Calculated properties

ordered Cd0.875Zn0.125Te (space group F-43m), Fe interstitial by r²SCAN+rVV10 → change of the cell's net moment with one Fe atom added 2.07 μB